r2SCAN+D3(BJ) gives Ba₂Zn₄AlGaSn₂ in Amm2 a density of states within about 0.4 eV of the Fermi level of 0.322 states/eV per atom and an energy of mixing from BaZn2AlSn and BaZn2GaSn in the I4mm structure of 0.979 meV/atom.
TM predicts that SrZn2P2 in I4/mmm (remark: doubtful: the gap is so narrow that the bands may be inverted) has an electron effective mass of 0.29 electron masses.
HISS+SOC gives tungsten dioxydifluoride in Pmc2₁ a computed band gap of 4.4 eV.
HSE06 predicts that Sr₃Zn₃BiAs₂H₃ in R3 (pressure: 5 GPa) has a volume of 18 Å³ per atom.